When Pb3As2S8 [R-3c] is calculated with r²SCAN, the net spin moment is 0.0 μB per atom.
When Y2IrSi [Amm2] is calculated with r²SCAN, the net spin moment is 0.0 μB per atom.
When intermetallic Ba3Sc10Ru8 [Cmcm] is calculated with r²SCAN (remark: the magnetic order is undecided), the net spin moment is 0.0 μB per atom.
When intermetallic LaAuSn [F-43m] is calculated with r²SCAN, the net spin moment is 0.0 μB per atom.
When Sr3BiCuTi3O12 [R3c] is calculated with r²SCAN, the net spin moment is 0.0 μB per atom.
We ran B3LYP on Au17InAl18S36 (gold indium aluminum sulfide) [Amm2] and found that its net spin moment is 0.0 μB per atom.
We ran r²SCAN+rVV10 on CsBe4As3 (cesium beryllium arsenide) [R-3m] and found that its net spin moment is 0.0 μB per atom.
When KMo6N9 (potassium molybdenum nitride) [P-62m] is calculated with r²SCAN, the net spin moment is 0.0 μB per atom.
When NaBiV2O8 (sodium bismuth vanadium oxide) [C2/m] is calculated with r²SCAN+U, the net spin moment is 0.0 μB per atom.
We ran r²SCAN+rVV10 on NaLiLa4Co2Zn2B2 [P4mm] and found that its net spin moment is 0.0 μB per atom.
We ran HSE on CaInS2Cl [P3m1] and found that its net spin moment is 0.0 μB per atom.
When Na3Ba2Th3F18 (sodium barium thorium fluoride) [Cm] is calculated with r²SCAN+rVV10, the net spin moment is 0.0 μB per atom.
We ran r²SCAN on CsCuS4 [P212121] and found that its net spin moment is 0.0 μB per atom.
We ran r²SCAN on SrPb4Bi5Cu5O10Se5 [P4/n] and found that its net spin moment is 0.0 μB per atom.
We ran r²SCAN+rVV10 on K2Ca3Co8Ge8 (potassium calcium cobalt germanide) [I4/mmm] (remark: the magnetic order is undecided) and found that its net spin moment is 0.0 μB per atom.
We ran r²SCAN on MnCoGe (manganese cobalt germanide) [Ima2] and found that its net spin moment is 1.5 μB per atom. As measured, MnCoGe (TiNiSi type, Pnma) has a saturation moment per atom of 1.29 μB.